First-principles data

BaNiSi [P4/nmm], (100) surface, 10.0 Å film | DFT-r2SCAN | density of states within about 0.2 eV of the Fermi level: 0.764 states/eV per atom
ScNiSn [Pnma], (100) face, 13.2 Å thick layer | DFT-r2SCAN | density of states within about 0.2 eV of the Fermi level: 0.497 states/eV per atom
V6Ga2C [I4/mmm] | DFT-PBEsol | density of states within about 0.2 eV of the Fermi level: 0.829 states/eV per atom
HfCoAl [P-62m], (10-10) face, 11.8 Å thick layer | SCAN+rVV10 | density of states within about 0.2 eV of the Fermi level: 0.801 states/eV per atom
Y3PtPd2Sn3 [P-62m], (10-10) surface, 19.3 Å film | BEEF-vdW | density of states within about 0.2 eV of the Fermi level: 0.513 states/eV per atom
Co2Ni [I4/mmm], (110) face, 8.6 Å thick layer | optPBE-vdW | density of states within about 0.2 eV of the Fermi level: 1.304 states/eV per atom | spin polarisation near the Fermi level: -73.74 % | largest spin moment on one atom: 1.824 μB
TiNb4C4 [I4/m], (001) face, 4.4 Å thick layer | DFT-PBEsol | density of states within about 0.2 eV of the Fermi level: 0.508 states/eV per atom
Mg4CuZn [I422], (100) face, 6.5 Å thick layer | HSE12s (remark: doubtful) | density of states within about 0.2 eV of the Fermi level: 0.357 states/eV per atom
Cr2GaC [R-3m], (11-20) face, 8.5 Å thick layer | DFT-PBEsol | density of states within about 0.2 eV of the Fermi level: 0.891 states/eV per atom | spin polarisation near the Fermi level: 25.65 %
Sc4Co [I4/m], (101) face, 8.9 Å thick layer | DFT-PBEsol | density of states within about 0.2 eV of the Fermi level: 1.368 states/eV per atom
Hf2Sn, (001) surface slab, ~14 Å thick | DFT-r2SCAN | density of states within about 0.2 eV of the Fermi level: 1.077 states/eV per atom
Nb8Au [I4/mmm] | r2SCAN+SOC | density of states within about 0.2 eV of the Fermi level: 0.833 states/eV per atom
Pd8Te [I4/mmm], (100) surface, 8.3 Å film | DFT-r2SCAN | density of states within about 0.2 eV of the Fermi level: 1.122 states/eV per atom
Zr4NbN4 [I4/m] | r2SCAN+D3(BJ)+SOC | density of states within about 0.2 eV of the Fermi level: 0.315 states/eV per atom
Rh5Sn [Cmmm], (010) face, 11.6 Å thick layer | DFT-r2SCAN | density of states within about 0.2 eV of the Fermi level: 1.231 states/eV per atom
RhAg8 [I4/mmm] | HSE12s | density of states within about 0.2 eV of the Fermi level: 0.278 states/eV per atom